## amorphous Ga-Zn oxide (Ga:Zn = 1:2), Ga atom (with a share of the trapped electrons; neighbours O at 1.86, 1.87 and 1.92 Å; nearest metal Ga at 2.62 Å; 1.56 Å from the defect) at an O vacancy (charge 0; the missing O was bonded to 3 Ga and 1 Zn; nearest metals Ga at 1.6 Å, Ga at 1.7 Å, Ga at 2.1 Å, Zn at 2.4 Å and Ga at 3.1 Å)
HSE06 ΔSCF on r²SCAN geometries results
remark: not checked against measurements; a learned potential made the glass
core-level Ga 2p binding-energy shift (relative to its element's mean in the defect-free film): -0.27 eV